At the r²SCAN+D4 level, the (100) surface of orthorhombic BiSbSe3 (Pnma) shows an E$_{surf}$ of 0.2 J/m². At the DFT (r2SCAN) level, a (11$\bar{2}$0) slab of UV$_2$O$_6$ (P$\bar{3}$1m, No. 162) shows an E$_{surf}$ of 1.2 J/m². According to r²SCAN+rVV10, a (021) slab of Rb$_2$Pb$_2$Te$_3$ (C2/c, No. 15) has an E$_{surf}$ of 0.3 J/m². According to DFT (r2SCAN), a (331) slab of Zr$_4$Os$_2$N (Fd$\bar{3}$m, No. 227) has an E$_{surf}$ of 2.3 J/m².